{"formula": "Ag2ZnC2O6", "sg": "#148", "xc": "r2SCAN+rVV10", "calculated band gap [eV]": 1.84}
{"formula": "magnesium orthosilicate", "sg": "#164", "xc": "DD-r2SCANH", "calculated band gap [eV]": 8.99, "experimental value": "Mg2SiO4 (forsterite, Pnma): band gap 8.7 eV (300 K, normal-incidence specular reflectance)"}
{"formula": "beta-lithium beryllium silicate", "xc": "HSE06", "calculated band gap [eV]": 8.11}
{"formula": "CuY2O4", "sg": "#64", "xc": "r2SCAN+U", "calculated band gap [eV]": 1.36}
{"formula": "RhLi3H4", "sg": "#63", "xc": "HSE06", "calculated band gap [eV]": 1.02}
{"formula": "InTeS", "sg": "#14", "xc": "HSE06", "calculated band gap [eV]": 0.49}
{"formula": "Si2BP", "sg": "R3m", "xc": "HSE06", "calculated band gap [eV]": 0.37}
{"formula": "FeMn2B2", "sg": "#127", "xc": "r2SCAN", "calculated band gap [eV]": 0.00}
{"formula": "Cr3AlMg2S8", "sg": "#166", "xc": "r2SCAN", "calculated band gap [eV]": 2.16}
{"formula": "MgBaSe2", "sg": "#63", "xc": "HSE06", "calculated band gap [eV]": 2.77}
{"formula": "AlCaSiO4F", "sg": "#15", "xc": "HSE06", "calculated band gap [eV]": 7.27}
{"formula": "diamond cubic tin", "xc": "r2SCAN", "calculated band gap [eV]": 0.00, "experimental value": "band gap 0.0 eV (α (gray tin), zero-gap)"}